Task: estimate the r2SCAN result for Cu3 Mg2 O6 Sb1 [No. 167].
Answer: C11 193 GPa, C12 57.7 GPa, C13 81.4 GPa, C33 440 GPa, C44 27.0 GPa and C14 -1.1 GPa